Within HSE06 on r²SCAN geometries, an O atom (bonded to 3 Ga and 1 Zn; 3.66 Å from the defect) at an O vacancy with one H 2.4 Å away (charge -1; as H on metal; the missing O was bonded to 3 Ga; the metals nearest to the vacant site are Ga at 1.5 Å, Ga at 1.7 Å, Ga at 2.1 Å, Ga at 3.1 Å and Zn at 3.4 Å) in amorphous Ga-Zn-O with Ga:Zn = 5:1 (remark: such values missed their lab check; a learned potential made the glass; metals trap two of the electrons; the sign means little, as η is near 1) is found to have a ¹⁷O C_Q of 1.51 MHz.
Substitutional Ge on the Nb site at the 1/2⟨111⟩ edge dislocation in Nb (space group #229) (1/2⟨111⟩(110) slip system, dislocation line along ⟨112⟩, one defect every 8.0 Å along the dislocation) was studied in RPBE on PBEsol geometries (remark: the same calculation in r2SCAN missed its lab check in other metals), where its binding energy to the dislocation (positive = attractive) equals 0.56 eV.
2H-WSe2 (P63/mmc) with Sb on 1% of the Se sites (3.2×10²⁰ cm⁻³) (bulk layered crystal, periodic array of neutral dopants, at the undoped r2SCAN+rVV10 lattice, no spin-orbit coupling) was studied in r²SCAN on r²SCAN+rVV10 geometries (remark: not checked against measurements; the sampled k-points may miss some valleys), where its hole Fermi energy measured down from the top of the valence band equals 0.182 eV and its Fermi level position below the conduction band minimum equals 1.293 eV.
Within harmonic transition-state theory on optB88-vdW//rev-vdW-DF2, CH₃OH* dissociating to CH₃* + OH* on Mo/Si-terminated tetragonal MoSi₂ (110) (remark: the same calculation in rev-vdW-DF2 missed its lab check on barriers) is found to have a log₁₀ of the forward rate constant kf (s⁻¹) at 200 °C of -1.6, a log₁₀ of the forward rate constant kf (s⁻¹) at 300 °C of 1.1, a log₁₀ of the forward rate constant kf (s⁻¹) at 400 °C of 3.0, a base-10 logarithm of the per-site reverse rate constant in s⁻¹ at 300 °C and unit coverages of -5.1 and a log10 of the reactive sticking coefficient at 300 °C of -7.7.
Within optB88-vdW//rev-vdW-DF2, MoOCl₄(a) → MoCl₄(a) + O(a) on the Mo(321) surface with a preadsorbed silicon density of 5.4 atoms/nm² (1.11 nm² surface supercell) (remark: the same calculation in rev-vdW-DF2 missed its lab check on clean surfaces' barriers; the barrier may be too high, as the path starts above the reactants' lowest state; further bonds break past the saddle) is found to have a transition-state energy referenced to the vapour-phase reactant of -3.82 eV.
A Si atom (in Cl4Si2; bonded to 2 Cl and Si, and to N of the surface; one of 2 alike) of reacted Si2Cl6 (split into Cl4Si2 (on Al and N) and 2 × Cl (on Al)) on bare AlN(10-10) (coverage 1.08 per nm²) was studied in PBEsol ΔSCF on r²SCAN+rVV10 geometries (remark: its lab check passed, but had no case like this; other products may be lower), where its Si 2p3/2 binding energy (referenced to the vacuum level of the adsorbate-free surface, calibrated to one measured line) equals 107.42 eV.
Within r²SCAN ΔSCF on r²SCAN+rVV10 geometries, a Sn atom (in C8H25N4Sn; bonded to 4 N, and to 2 O of the surface) of reacted Sn(NMe2)4 (turned into C8H25N4Sn (with H from the slab, on Hf and O)) on (1̄11)-oriented monoclinic HfO₂ with a hydroxylated surface holding 2.3 terminal OH, 2.3 bridged OH and 2.3 H₂O per square nanometre (θ = 0.76 nm⁻²) (remark: its lab check passed, but had no case like this; its calibration, in a metal, may not carry over; other products may be lower) is found to have a Sn 3d5/2 binding energy (referenced to the vacuum level of the adsorbate-free surface, calibrated to one measured line) of 491.26 eV.
A nearest-neighbor Ca_Zr–Hᵢ pair in monoclinic ZrO₂ (q = -1) was studied in r2SCAN, where its q_Bader(O) for one atom 1.4 Å from the defect center equals -1.37 e, its q_Bader(O) for one atom 1.7 Å from the defect center equals -1.31 e, its q_Bader(O) for one atom 2.4 Å from the defect center equals -1.29 e, its q_Bader(O) for one atom 2.6 Å from the defect center equals -1.35 e, its q_Bader(O) for one atom 2.7 Å from the defect center equals -1.35 e and its q_Bader(Zr) for one atom 3.0 Å from the defect center equals 2.64 e.
Within TASK, defect complex of N_O and H near the interface of amorphous SiO₂ on amorphous InGaZnO₄ (a-SiO₂ side of interface 1, d = 1.3 Å) (remark: one site in one model; one charge is only metastable; the passivant doesn't stay bonded at the defect; the same calculation in HSE06 missed its lab check) is found to have a defect level (+1/0) above EV of a-InGaZnO₄ of -0.64 eV.
A nearest-neighbor Ga_Ge–Si_Ge pair in rutile GeO₂ (most stable configuration of each charge state) was studied in HSE06 (remark: the supercell may bias an open shell's anisotropy; not checked against measurements), where its biaxial strain coefficient of the formation energy, (001) plane, tensile strain positive, charge state q = 0 equals 5 meV/% and its strain derivative of the defect formation energy under uniaxial tension along [100], charge state 0 equals 1 meV/%.
A Ga atom (neighbours O at 1.82, 1.83, 1.84 and 1.97 Å; nearest metal Ga at 3.07 Å; 2.31 Å from the defect) at interstitial H (charge +1; as a hydroxyl; nearest metals Ga at 2.3 Å, In at 2.6 Å, In at 2.6 Å, Ga at 2.7 Å and Ga at 2.7 Å) in amorphous In-Ga oxide (In:Ga = 1:2) was studied in r2SCAN (remark: such values missed their lab check; a learned potential made the glass), where its ⁷¹Ga quadrupole coupling C_Q (eQV_zz/h) equals 25.1 MHz and its quadrupole asymmetry parameter η equals 0.44.
the gas-phase ligand exchange TiH2CpCl + SiH4 → TiH3Cp + SiH3Cl was studied in collision-limit rate theory on ωB97M-V//ωB97X-D3(BJ) (remark: not checked against measurements; no saddle was found, and the real rate may be far lower; one step's saddle wasn't found in DFT), where its common logarithm of an upper bound on the high-pressure-limit reaction probability per collision at 100 °C equals -16.4, its common logarithm of an upper bound on the high-pressure-limit reaction probability per collision at 200 °C equals -12.7, its common logarithm of an upper bound on the high-pressure-limit reaction probability per collision at 300 °C equals -10.3 and its common logarithm of an upper bound on the high-pressure-limit reaction probability per collision at 400 °C equals -8.5.